DFT results

Q: What does r2SCAN give for Zn₃BeSi₂O₈ (space group C2)?
A: The B0 is 160 GPa.

Task: estimate the r2SCAN+U with the gap of HSE06, with independent particles result for FeTi₃Nb₂O₁₂ (space group Pmna) (gap: HSE06, wavelength: 248, period: 100, width: 30, height: 150).
Answer: Re(ñ) of the film at 248 nm 2.63 and extinction coefficient k of the film at 248 nm 1.38

Task: estimate the r2SCAN+U result for KBaFeWO₅F (space group C2) (temperature: 300) (remark: without scattering by spins).
Answer: maximum directional κL at 300 K from the r2SCAN+U phonon Boltzmann transport equation 3.78 W/m·K, average lattice thermal conductivity of the isotopically pure crystal at 300 K (BTE, r2SCAN+U) 3.10 W/m·K, a-axis lattice thermal conductivity κ_lat at 300 K (r2SCAN+U, phonon BTE) 3.77 W/m·K, κ_lat,b (300 K, BTE, r²SCAN+U) 2.42 W/m·K and phonon thermal conductivity in the c direction at 300 K from the BTE with r2SCAN+U force constants 3.36 W/m·K

Q: What does r2SCAN give for ZrSnO₄(111) (space group Pmmm)?
A: The surface energy per unit area is 1.54 J/m².

Q: What does r2SCAN give for ZrRuSi₂ (space group Cmcm)?
A: The G-modulus is 77 GPa and the E-modulus is 202 GPa.

Q: What does r2SCANh give for CaCu₂O₄ (space group I4₁/a)?
A: The magnetic moment is 0.00 μB/atom.

Task: estimate the HSE06 result for La2ZnSnO6 (space group P21/c).
Answer: calculated electronic band gap 4.74 eV

Task: estimate the r2SCAN result for Sc₈O₆N (space group Fm3̄m) (spin-orbit: if heavy).
Answer: logarithmic average phonon frequency ω_log in r2SCAN, including any spin-orbit correction 32.4 meV, London magnetic penetration depth of the defect-free crystal (r2SCAN plus any SOC correction) 86 nm, ξ_clean (r²SCAN, incl. spin-orbit coupling correction, if any) 89 nm, relative spread of the superconducting gap over the Fermi surface (r2SCAN, with any SOC correction) 65 %, product λ⟨ω²⟩ of EPC constant and mean square phonon frequency in r2SCAN, with any SOC correction 688 meV² and superconducting thermodynamic critical field Bc at T = 0 K 33 mT

Q: What does Boltzmann equation in r2SCAN give for wurtzite beryllium telluride (space group P6₃mc) (temperature: 300)?
A: The orientationally averaged κ_lat at 300 K from r2SCAN is 60.3 W/m·K, the lattice thermal conductivity along the least conductive direction at 300 K (BTE, r2SCAN) is 58.18 W/m·K, the max-to-min anisotropy ratio of the phonon thermal conductivity at 300 K from r²SCAN BTE calculations is 1.06, the average relative linewidth ⟨Γ/ω⟩ at 300 K from the r2SCAN phonon Boltzmann equation is 0.25 % and the wave-like tunneling fraction of the lattice thermal conductivity at 300 K from the Boltzmann transport equation with r2SCAN is 0.04 %.

Q: What does HSE06 give for FeN (iron mononitride) (space group F4̄3m)?
A: The calculated electronic band gap is 1.45 eV.

Task: estimate the r2SCAN result for GeSiO₄ (space group I4̄).
Answer: calculated smallest direct gap 5.65 eV

Task: estimate the r2SCAN result for the (130) surface of Rb4K4Pt (space group I4/m) (remark: perhaps lowered by a distortion).
Answer: surface energy per unit area 0.11 J/m²

Q: What does r2SCAN give for CsRb₃Ir₄Ta₄O₂₄ (space group Pmm2)?
A: The G-modulus is 75 GPa and the E-modulus is 184 GPa.

Q: What does r2SCAN give for MoHS (space group Pm)?
A: The formation energy is -0.22 eV atom⁻¹.

Task: estimate the r2SCAN, of the electrons alone, at long wavelengths result for GaVO₄ (gallium vanadate) (space group R3c).
Answer: optical birefringence 0.022 and index of refraction 1.841

Q: What does r2SCAN give for NbZn₂Ga(113) (space group P4₂/mmc)?
A: The surface energy per unit area is 1.87 J/m².

Q: What does r2SCAN+rVV10 give for ThTeS(0001) (space group R3m) (remark: may be polar)?
A: The surface energy per unit area is 0.45 J/m².

Task: estimate the Boltzmann equation in PET-MAD, on a structure that the potential relaxed and DFT didn't result for KBiTe₂ (space group Fd3̄m) (temperature: 300).
Answer: MLIP-BTE ⟨κ_lat⟩ at 300 K 0.83 W/m·K, largest principal value of the lattice thermal conductivity tensor at 300 K (machine learning interatomic potential, phonon BTE) 0.83 W/m·K, lowest directional lattice thermal conductivity at 300 K from the Boltzmann transport equation with a machine-learning interatomic potential 0.83 W/m·K, lattice thermal conductivity anisotropy ratio κ_max/κ_min at 300 K (BTE, machine-learned potential) 1.00, mean lattice contribution to the thermal conductivity at 300 K with all elements monoisotopic (Boltzmann equation, machine-learnt potential) 0.83 W/m·K and average phonon broadening relative to mode frequency at 300 K from the BTE with a machine-learning force field 7.21 %

Q: What does PBEsol give for ThSi2-type yttrium disilicide (space group I4₁/amd)?
A: The formation energy is -0.63 eV atom⁻¹.

Task: estimate the r2SCAN+rVV10, from the Fermi surface result for NbO₂ (niobium dioxide) (space group I4/mmm).
Answer: ⟨ωp⟩ 1.52 eV

Task: estimate the HSE06 result for In₅Ga₂N₇ (space group P3₁).
Answer: calculated electronic band gap 1.01 eV

Q: What does r2SCAN give for Ag₂InAlO₄ (space group P3̄m1)?
A: The theoretical density is 6.82 g/cm³, the decomposition energy (negative if stable) is 96 meV atom⁻¹ and the cohesive energy (E_coh) is 4.50 eV atom⁻¹.

Task: estimate the r2SCAN result for Cu₅Te₄ (space group P4mm).
Answer: formation energy -0.07 eV atom⁻¹

Q: What does r2SCAN give for Sc₇Ti₄N₁₂ (space group C2/m)?
A: The B0 is 214 GPa.